Relaxed structures from a DFT study of Sn on Ga's site near the interface of amorphous HfO2 on amorphous InGaZnO4

They can include metastable forms and reference structures, such as a clean host or a free molecule. Learned potentials proposed many of the starting structures, and made any amorphous part.

A periodic cell (Ga19Hf40In20O160SnZn20, charge +1), relaxed in HSE06:
260
Lattice="11 0 0 0 11 0 0 0 26.3517" pbc="T T T"
O 7.894 1.066 0.06
O 6.054 8.419 0.106
In 1.717 9.325 0.24
O 4.365 5.729 0.426
O 5.187 0.094 0.478
Ga 0.866 4.332 0.717
O 3.43 8.287 0.658
In 9.56 2.135 0.9
O 10.394 5.608 0.874
Zn 5.224 2.03 1.002
O 0.195 7.973 1.122
O 7.669 9.785 1.513
Zn 6.97 7.482 1.575
O 7.187 5.418 1.667
In 4.841 9.565 1.808
In 1.887 1.035 1.911
In 9.703 9.529 1.863
O 0.742 10.294 1.856
O 0.764 2.836 1.987
O 1.842 5.364 1.982
Zn 7.267 0.594 2.058
O 3.644 2.149 2.207
Ga 9.001 5.505 2.206
In 3.625 6.61 2.178
O 8.773 7.439 2.307
O 6.597 2.416 2.382
Ga 0.646 6.764 2.461
O 9.237 3.668 2.622
O 9.244 0.892 2.668
O 5.344 7.742 2.764
O 3.208 10.437 2.823
Zn 2.949 3.782 2.893
Zn 6.184 4.22 2.873
O 1.984 7.82 3.111
O 5.858 10.833 3.393
O 4.507 4.897 3.464
O 10.461 5.923 3.627
Ga 1.638 9.61 3.563
Zn 4.246 0.928 3.702
Zn 8.146 2.453 3.823
In 0.102 3.847 3.781
O 10.281 9.284 3.924
O 1.22 0.589 4.094
O 7.651 5.964 4.527
In 9.093 7.586 4.502
In 10.185 0.365 4.576
O 1.991 4.002 4.584
In 5.78 7.145 4.713
Ga 6.834 10.351 4.844
O 3.676 6.826 4.963
O 7.258 8.615 4.988
O 6.797 3.236 5.061
O 8.173 0.631 5.24
O 10.215 2.628 5.18
O 3.745 1.682 5.4
O 2.037 9.406 5.431
In 3.632 4.822 5.537
Ga 7.255 4.793 5.888
In 2.012 0.609 6.07
Zn 5.437 2.139 6.063
Ga 2.994 8.007 6.138
O 5.975 0.065 6.332
O 5.633 5.592 6.303
O 9.91 7.485 6.446
O 10.945 10.739 6.479
O 4.731 8.468 6.74
Zn 0.374 8.785 6.7
Ga 10.642 3.028 6.923
Ga 7.729 0.96 7.071
O 0.068 4.74 7.414
O 8.316 4.887 7.402
O 1.812 7.413 7.398
Ga 4.856 10.142 7.464
O 1 1.901 7.597
O 3.292 4.464 7.559
Ga 9.761 6.065 7.551
O 6.467 2.219 7.718
O 9.19 2.159 7.748
Zn 5.568 6.963 7.698
O 3.117 10.711 7.689
Zn 1.745 5.578 8.056
O 8.426 10.595 8.096
In 10.375 0.376 8.404
O 7.169 7.293 8.707
O 0.569 9.532 8.806
In 7.808 3.434 8.917
Zn 2.072 2.226 9.128
O 5.701 10.392 9.056
Ga 4.223 4.497 9.225
O 4.525 6.397 9.227
Ga 2.347 9.98 9.224
O 10.222 6.636 9.306
In 7.515 9.204 9.274
Zn 5.509 1.362 9.453
O 3.957 2.657 9.56
O 6.11 4.465 9.991
Ga 10.837 8.303 9.967
O 3.604 8.869 9.97
O 2.396 5.373 10.095
O 2.183 0.442 10.274
O 7.162 1.959 10.297
O 10.07 0.913 10.361
In 6.333 6.569 10.536
Ga 3.191 7.085 10.452
O 8.999 3.952 10.616
O 9.252 8.999 10.588
Ga 9.622 5.673 10.778
O 1.379 2.727 10.924
O 1.363 7.878 10.97
O 6.441 8.769 11.111
Ga 4.856 9.818 11.083
O 5.047 0.627 11.344
In 8.325 0.684 11.361
Zn 0.643 0.763 11.491
In 3.405 1.831 11.576
Ga 1.694 4.384 11.621
O 8.175 6.426 11.611
Zn 6.75 3.358 11.692
O 4.542 6.713 11.848
O 0.005 5.218 11.903
O 3.475 3.909 12.153
In 9.803 3.267 12.5
In 8.515 8.44 12.511
O 0.3 10.085 12.528
O 4.042 9.34 12.731
O 7.909 2.167 12.901
Ga 4.446 5.215 12.893
Sn 1.162 8.4 12.916
O 8.168 10.508 13.006
O 6.17 4.53 13.147
O 10.77 1.615 13.177
O 2.675 1.048 13.345
O 10.406 7.512 13.349
Zn 5.423 8.206 13.421
O 2.061 6.676 13.466
O 1.167 3.924 13.599
Zn 7.722 5.813 13.729
O 7.159 7.643 13.798
Zn 10.192 10.81 13.906
O 9.381 4.644 13.995
Hf 0.231 5.698 14.152
Zn 3.381 10.387 14.187
Hf 1.431 2.12 14.482
Hf 7.402 1.014 14.654
O 4.267 5.537 14.722
O 1.876 8.86 14.779
O 5.647 2.282 15.097
Hf 3.022 7.136 15.341
O 4.707 8.255 15.295
Hf 5.671 4.256 15.421
O 8.938 10.927 15.402
O 0.649 0.325 15.494
O 8.419 2.396 15.725
O 7.343 5.22 15.669
O 6.063 10.849 15.701
O 1.643 5.673 15.834
O 2.865 2.638 15.858
O 0.087 2.811 15.932
O 10.204 6.027 15.909
O 3.337 10.768 16.07
Hf 9.177 4.293 16.217
Hf 9.996 1.18 16.579
Hf 4.513 1.294 16.555
Hf 1.29 9.772 16.747
Hf 5.845 9.055 16.775
O 7.514 8.062 16.938
O 10.803 8.275 17.137
O 2.395 7.878 17.154
O 5.383 4.296 17.345
Hf 1.759 3.372 17.494
Hf 0.586 6.425 17.462
O 10.872 4.355 17.658
O 10.503 10.628 17.803
O 5.08 7.418 17.875
O 5.851 1.485 18.046
O 8.297 4.641 17.965
Hf 9.039 8.767 18.149
Hf 6.745 6.13 18.175
O 9.331 1.985 18.303
O 3.472 2.301 18.268
O 2.256 10.288 18.36
O 5.112 9.929 18.512
O 7.966 10.418 18.549
O 2.092 5.172 18.552
O 1.031 2.004 18.668
Hf 3.545 8.522 19.029
Hf 5.222 3.226 19.171
O 8.123 7.207 19.217
Hf 9.831 3.766 19.315
O 10.582 6.162 19.322
Hf 9.684 0.408 19.653
Hf 2.561 0.861 19.701
O 5.833 5.309 19.704
O 1.665 7.792 19.695
Hf 6.318 0.263 19.755
O 9.989 9.037 19.957
O 6.84 2.514 20.182
O 4.561 1.285 20.372
Hf 1.373 5.79 20.382
O 8.629 4.767 20.53
O 0.541 0.19 20.619
O 3.009 9.939 20.614
O 0.412 4.054 20.724
O 4.265 7.605 20.655
O 9.717 2.192 20.754
O 4.176 3.838 20.801
O 8.111 0.175 20.918
Hf 9.252 6.663 20.929
Hf 0.795 9.143 21.048
O 2.278 2.02 21.392
O 5.995 9.929 21.438
Hf 4.666 5.731 21.604
O 0.155 7.039 21.745
Hf 7.523 3.56 21.756
Hf 0.387 2.245 21.881
O 7.93 7.83 21.87
O 2.543 5.943 21.984
Hf 4.129 2.342 22.332
O 6.507 5.224 22.286
Hf 4.19 9.236 22.257
Hf 7.907 9.781 22.39
O 2.084 8.696 22.598
O 10.083 9.566 22.566
O 4.043 0.234 22.845
O 6.163 2.438 22.893
O 8.943 5.622 22.851
O 5.088 7.395 23.087
O 8.72 2.892 23.244
O 4.145 4.294 23.215
O 0.606 0.824 23.454
O 0.406 3.397 23.529
Hf 1.534 6.975 23.452
Hf 7.247 6.733 23.565
O 8.514 0.117 24.011
O 7.251 8.773 24.107
O 3.259 2.118 24.302
Hf 9.692 4.418 24.342
Hf 10.401 10.421 24.373
O 3.971 9.275 24.497
O 6.123 0.32 24.584
Hf 7.326 1.991 24.574
O 0.094 6.027 24.581
O 2.954 6.352 24.695
Hf 4.127 0.244 24.874
O 5.89 5.86 24.888
O 0.622 8.634 24.889
Hf 1.201 2.064 25.004
Hf 3.987 4.363 25.178
O 8.499 6.362 25.244
Hf 4.579 7.433 25.312
O 8.225 3.616 25.576
O 5.549 3.092 25.751
Hf 7.283 10.028 25.783
O 10.802 0.799 25.921
O 10.728 3.332 25.933
Hf 10.161 7.277 25.852
O 9.308 9.246 25.881
O 2.246 3.696 26.002
O 2.38 0.378 26.12
Zn 6.832 4.806 26.227

A periodic cell (Ga19Hf40In20O160SnZn20, net moment 1 μB), relaxed in HSE06:
260
Lattice="11 0 0 0 11 0 0 0 26.3517" pbc="T T T"
O 7.838 1.063 0.063
O 6.011 8.401 0.112
In 1.687 9.311 0.234
O 4.345 5.724 0.419
O 5.149 0.08 0.459
O 3.401 8.279 0.65
Ga 0.83 4.324 0.719
In 9.504 2.138 0.909
O 10.339 5.584 0.857
Zn 5.206 2.019 1.01
O 0.172 7.957 1.112
O 7.623 9.777 1.509
Zn 6.948 7.497 1.6
O 7.153 5.418 1.7
In 4.81 9.56 1.807
O 0.721 10.283 1.842
In 1.856 1.027 1.913
In 9.672 9.545 1.863
O 0.743 2.837 1.991
O 1.818 5.365 1.961
Zn 7.248 0.586 2.076
O 3.616 2.138 2.193
Ga 8.972 5.498 2.22
In 3.619 6.592 2.193
O 8.764 7.444 2.289
O 6.581 2.404 2.39
Ga 0.633 6.762 2.455
O 9.244 0.841 2.639
O 9.206 3.65 2.646
O 5.323 7.747 2.779
O 3.182 10.434 2.82
Zn 2.921 3.767 2.893
Zn 6.19 4.206 2.951
O 1.971 7.816 3.096
O 5.829 10.83 3.39
O 4.478 4.875 3.456
O 10.442 5.915 3.608
Ga 1.611 9.599 3.564
Zn 4.224 0.928 3.703
In 0.084 3.842 3.795
Zn 8.122 2.446 3.871
O 10.284 9.283 3.913
O 1.203 0.586 4.085
O 7.653 5.987 4.524
In 9.096 7.591 4.503
In 10.172 0.358 4.59
O 1.974 4.019 4.577
In 5.774 7.201 4.75
Ga 6.821 10.378 4.843
O 3.666 6.825 4.934
O 6.745 3.307 5.042
O 7.277 8.652 4.954
O 8.151 0.684 5.21
O 10.211 2.608 5.187
O 3.736 1.702 5.387
O 2.016 9.389 5.422
In 3.642 4.829 5.526
Ga 7.254 4.839 5.911
In 2.002 0.613 6.063
Zn 5.415 2.156 6.099
Ga 2.995 8.001 6.127
O 5.965 0.085 6.325
O 5.658 5.68 6.327
O 9.938 7.462 6.425
O 10.943 10.739 6.487
O 4.752 8.475 6.684
Zn 0.371 8.776 6.724
Ga 10.654 2.998 6.939
Ga 7.732 0.954 7.085
O 0.101 4.721 7.361
O 8.322 4.918 7.417
O 1.833 7.383 7.388
O 3.343 4.424 7.531
Ga 9.809 6.05 7.547
Ga 4.87 10.133 7.461
O 1.023 1.889 7.603
O 3.114 10.691 7.632
O 6.492 2.233 7.709
O 9.196 2.154 7.762
Zn 5.629 7.045 7.752
Zn 1.782 5.533 8.036
O 8.423 10.544 8.034
In 10.34 0.343 8.433
O 7.149 7.471 8.837
O 0.556 9.487 8.81
In 7.814 3.447 8.948
Zn 2.129 2.174 9.126
O 5.657 10.409 9.064
Ga 4.268 4.482 9.225
O 4.547 6.382 9.206
Ga 2.333 9.956 9.155
O 10.299 6.592 9.29
Zn 5.523 1.338 9.494
In 7.525 9.356 9.529
O 3.999 2.636 9.561
O 3.602 8.827 9.83
O 6.147 4.504 9.979
O 2.44 5.3 10.036
Ga 10.93 8.229 10.027
O 2.236 0.398 10.244
O 10.069 0.911 10.389
O 7.109 2.04 10.356
Ga 3.209 7.047 10.396
O 9.129 3.925 10.55
In 6.364 6.573 10.58
O 9.368 8.872 10.715
Ga 9.69 5.651 10.775
O 1.47 2.667 10.949
O 1.469 7.78 10.976
Ga 4.649 9.795 11.081
In 8.228 0.563 11.317
O 6.192 8.741 11.329
O 5.027 0.554 11.402
Zn 0.667 0.694 11.44
In 3.441 1.819 11.617
Ga 1.767 4.351 11.591
O 8.241 6.38 11.626
Zn 6.706 3.343 11.757
O 4.543 6.703 11.848
O 0.09 5.198 11.897
O 3.584 3.93 12.106
In 9.833 3.204 12.442
O 3.531 9.308 12.6
O 0.536 10.074 12.565
In 8.867 8.414 12.706
O 7.997 2.133 12.878
Sn 1.611 8.473 12.922
Ga 4.337 5.298 13.001
O 8.454 10.506 13.117
O 10.946 1.652 13.183
O 6.157 4.563 13.162
Zn 5.608 8.171 13.217
O 10.734 7.557 13.371
O 2.916 1.078 13.492
O 1.38 3.976 13.563
Zn 7.819 5.791 13.641
O 2.288 6.672 13.587
O 7.362 7.638 13.822
Zn 10.424 10.828 13.89
O 9.49 4.625 13.953
Hf 0.419 5.731 14.116
Zn 3.472 10.328 14.295
Hf 1.558 2.17 14.44
Hf 7.707 0.927 14.667
O 4.352 5.527 14.846
O 4.732 8.378 14.929
O 1.973 8.89 14.975
O 5.843 2.21 15.114
Hf 5.798 4.21 15.328
O 9.336 0.013 15.463
Hf 3.197 7.164 15.644
O 6.585 10.62 15.577
O 0.932 0.41 15.655
O 7.419 5.242 15.66
O 8.638 2.412 15.763
O 2.987 2.745 15.845
O 10.287 6.05 15.821
O 0.258 2.942 15.865
O 1.728 5.639 15.936
Hf 9.262 4.322 16.123
O 4.013 10.714 16.124
Hf 4.562 1.513 16.567
Hf 5.659 9.191 16.607
Hf 10.261 1.317 16.7
Hf 1.039 9.683 16.802
O 7.225 7.977 17.089
O 10.532 8.239 17.161
O 5.467 4.181 17.269
O 4.493 7.503 17.349
O 2.062 7.869 17.274
Hf 1.801 3.492 17.411
Hf 0.49 6.433 17.454
O 10.837 4.353 17.652
O 8.335 4.683 17.924
O 10.46 10.634 17.886
Hf 6.84 6.044 18.032
O 5.821 1.448 18.079
Hf 8.85 8.752 18.202
O 2.266 10.308 18.217
O 3.449 2.406 18.29
O 1.004 1.959 18.394
O 9.303 1.994 18.362
O 2.051 5.223 18.591
O 5.128 9.78 18.588
O 7.888 10.447 18.609
Hf 3.396 8.55 18.957
Hf 5.221 3.272 19.179
O 8.07 7.143 19.23
Hf 9.794 3.786 19.323
O 10.524 6.138 19.343
O 5.735 5.388 19.54
Hf 2.492 0.883 19.624
Hf 9.552 0.423 19.679
Hf 6.21 0.18 19.765
O 1.548 7.845 19.767
O 9.863 9.007 19.989
O 6.807 2.593 20.203
O 4.503 1.285 20.354
Hf 1.312 5.816 20.389
O 8.565 4.771 20.509
O 0.459 0.226 20.567
O 4.176 7.618 20.571
O 2.907 9.991 20.57
O 0.39 4.031 20.696
O 9.641 2.217 20.808
O 4.156 3.872 20.788
Hf 9.195 6.655 20.938
O 7.996 0.193 20.971
Hf 0.682 9.18 21.075
O 2.222 2.033 21.322
Hf 4.601 5.777 21.55
O 5.92 9.887 21.463
Hf 7.507 3.576 21.791
O 0.073 7.022 21.787
Hf 0.341 2.241 21.881
O 7.89 7.825 21.894
O 2.492 5.968 21.987
O 6.438 5.252 22.212
Hf 4.094 9.241 22.218
Hf 4.078 2.353 22.3
Hf 7.834 9.78 22.42
O 2.006 8.714 22.589
O 10.027 9.582 22.566
O 3.977 0.233 22.822
O 8.848 5.545 22.847
O 6.101 2.465 22.899
O 5.006 7.392 23.045
O 4.077 4.301 23.196
O 8.653 2.87 23.319
O 0.564 0.812 23.445
O 0.346 3.389 23.53
Hf 7.179 6.716 23.549
Hf 1.473 6.985 23.458
O 8.454 0.076 24.039
O 7.163 8.749 24.119
O 3.205 2.117 24.274
Hf 9.626 4.411 24.385
Hf 10.347 10.418 24.39
O 3.911 9.271 24.479
O 6.069 0.319 24.566
Hf 7.232 2.019 24.613
O 0.032 6.024 24.578
O 2.898 6.356 24.704
Hf 4.074 0.242 24.85
O 5.828 5.842 24.86
O 0.569 8.627 24.889
Hf 1.154 2.056 24.997
Hf 3.937 4.365 25.154
O 8.446 6.353 25.226
Hf 4.531 7.438 25.304
O 8.164 3.63 25.638
O 5.5 3.076 25.738
Hf 7.225 10.026 25.784
O 10.753 0.791 25.915
O 10.685 3.313 25.94
Hf 10.106 7.269 25.863
O 9.257 9.233 25.887
O 2.199 3.694 25.983
O 2.337 0.377 26.104
Zn 6.759 4.839 26.259
